Simulation summary

reaction CH3OH* → CH3* + OH* on Ru(10-15) precovered with 1.2 dmpd per nm², 1.69 nm² cell, dmpd: 2,4-dimethylpentadienyl by RPBE//rev-vdW-DF2 (remark: the clean surface was searched harder than the layer; the clean surface's cell may differ in width) → ΔETS relative to the clean surface (gas-phase reference for both) 0.32 eV
conversion of surface-bound N₂O to surface-bound N₂ and one O adatom on Rh(111) with acac preadsorbed at an areal density of 1.9 nm⁻², 1.57 nm² cell, acac: acetylacetonate by rev-vdW-DF2 (remark: this method missed its lab check on clean surfaces' barriers; the clean surface's cell may differ in width) → ΔETS relative to the clean surface (gas-phase reference for both) -0.15 eV
the reaction Mo((CH3)3CN)2(N(CH3)2)2* → Mo(CH3C(CH2)(CH3)N)((CH3)3CN)(N(CH3)2)2* + H* on Mo(321) precovered with 9.0 NH per nm², 1.67 nm² cell by optB88-vdW//rev-vdW-DF2 (remark: the same calculation in rev-vdW-DF2 missed its lab check on clean surfaces' barriers; the barrier may be far too high, as the path may not begin at the reactant's lowest pose; the search may have missed a lower arrangement of the layer; the clean surface was searched harder than the layer; it binds differently on the clean surface) → ΔETS relative to the clean surface (gas-phase reference for both) 3.96 eV
elementary step HCOOH* → COOH* + H* on F-covered Ir(211) with 12.8 preadsorbed F atoms per nm², slab cell with a surface area of 1.09 nm² by RPBE//rev-vdW-DF2 (remark: the layer rearranges into a higher form than its reference, and a lower one may exist; the clean surface's value is doubtful) → ΔETS relative to the clean surface (gas-phase reference for both) 1.90 eV